Simulation summary

PBEsol interface lineup with HSE06 bulk band edges including spin-orbit coupling gives the type-B NiSi2/Si interface (Pt first, 1/3 Al in plane 2, doping 3 × 10²⁰ cm⁻³) an electron barrier of 0.823 eV.
r2SCAN predicts that the La–ZnSe–InP(110) heterostructure with 3 atomic planes of ZnSe has an electron barrier of 0.314 eV.
LDA gives Sc3Si5 on Si, Ca first, 1/3 Ga in plane 2, doped to 3 × 10²⁰ cm⁻³ an electron barrier of 0.419 eV, a work of separation of 2.52 J/m², a Fermi level's depth in the slab's own bands of 0.00 eV and a log10 of the p-type contact resistivity of -9.11 Ω cm².